Q: What does r2SCAN+D3(BJ) give for CdSbO2F in No. 11?
A: The a is 5.270 angstrom, the lattice parameter b is 3.942 angstrom, the c-axis lattice parameter is 7.414 angstrom, the density ρ is 6.189 g/cc, the average nearest-neighbor distance is 2.055 angstrom and the cell angle beta (conventional cell) is 96.63 degrees.

Q: What does MACE-MPA-0 (machine-learned potential) give for Mg5CaAs4 in No. 164 (ε_biax = -4.5% in the (10-10) plane)?
A: The volume is 21.7 Å³/atom.

Q: What does r2SCAN meta-GGA give for ordered BaSe0.8Te0.2 in No. 87 (remark: without LO-TO splitting)?
A: The maximum zone-center phonon frequency (no LO-TO splitting) is 133 cm⁻¹.

Task: estimate the WC result for gallium tantalate (GaTaO4) in No. 216.
Answer: lowest zone-centre optic mode frequency (negative when imaginary) -37.44 cm⁻¹

Task: estimate the r2SCAN meta-GGA result for LiCsSe in No. 129.
Answer: average high-frequency dielectric constant 4.051, n_avg (long-wavelength limit, mean over directions) 2.013 and birefringence Δn (n_e − n_o) -0.061

Task: estimate the r2SCAN meta-GGA result for BeHg2ZnTe4 in R3m (+1.2% biaxial strain in the (10-10) plane).
Answer: theoretical electronic band gap 0.27 eV

Task: estimate the rVV10 result for thionyl chloride (SOCl2) in No. 11.
Answer: m_h* (harmonic average over directions) 3.563 mₑ, Hill shear modulus 5.97 GPa, E_Hill 15.10 GPa and Poisson's ratio (Voigt–Reuss–Hill average) 0.264

Q: What does GGA-PBEsol give for SnGaAlMgAs4 in No. 82?
A: The longitudinal sound velocity v_l (polycrystalline) is 4.694 km s⁻¹, the polycrystalline shear wave velocity is 2.544 km s⁻¹ and the Debye temperature (elastic) is 289.0 K.

Task: estimate the HSE06 hybrid DFT result for CuCo in No. 221.
Answer: volume 12.6 Å³/atom

Q: What does GGA-PBEsol give for ordered Ga0.6Al0.4P0.6As0.4 in No. 44 (keeping the In3Al2P3As2 lattice) (remark: without LO-TO splitting)?
A: The maximum zone-center phonon frequency (no LO-TO splitting) is 383 cm⁻¹.

Q: What does GGA-PBEsol give for DyNaS2 in No. 166 (ε_biax = -2% in the (11-20) plane) (remark: without LO-TO splitting)?
A: The maximum zone-center phonon frequency (no LO-TO splitting) is 272 cm⁻¹.

Task: estimate the PET-OMat-S (machine-learned potential) result for ordered CuAl0.5Ga0.5S2 in No. 82.
Answer: volume 18.9 Å³/atom

Q: What does GGA-PBEsol give for ordered Hf0.5Zr0.5Mn2 in No. 216 (+1% [110] uniaxial strain, lateral dimensions fixed)?
A: The density of electronic states g(E) within roughly 0.2 eV on either side of the Fermi level is 1.077 states/eV per atom, the spin polarization near E_F is 38.19 %, the largest atomic spin magnetic moment is 0.867 μ_B, the energy relative to the unstrained structure is 1.141 meV atom⁻¹ and the stress along the uniaxial loading direction (positive for tension) is 2.698 GPa.

Task: estimate the GGA-PBEsol result for Ti4O in No. 221 (keeping the Zr4O lattice).
Answer: dimensionless electron–phonon coupling λ_el-ph 0.740 and electron mean free path at 300 K 1.580 nm

Task: estimate the MACE-MPA-0 (machine-learned potential) result for CaInI3 in Cmcm.
Answer: E_f -1.30 eV atom⁻¹

Task: estimate the r2SCAN meta-GGA result for LiScAlBiO6 in R3.
Answer: m_h* (harmonic average over directions) 3.491 mₑ, largest normal-mode wavenumber at the simulation cell's Brillouin-zone center 686.1 cm⁻¹ and formation energy referenced to the R3 phases of LiSc2BiO6 and LiAl2BiO6 22.26 meV atom⁻¹